DFT results

Calculations on chalcopyrite CdGeP2 (I-42d) with r2SCAN yield a lattice constant a of 5.761 Å, a lattice constant c of 10.83 Å, a density of 4.564 g/cm³ and a mean distance to the nearest neighbour of 2.393 Å. Experiment gives it a = 5.741, c = 10.775 Å (chalcopyrite, 298 K) and a density of 4.48 g/cm³ (chalcopyrite). Calculations on ordered PbS0.4Se0.2Te0.4 (No. 107) (at 2 GPa) with r2SCAN yield a lattice constant a of 4.371 Å, a lattice constant c of 31.15 Å, a density of 8.006 g/cm³ and a mean distance to the nearest neighbour of 2.941 Å.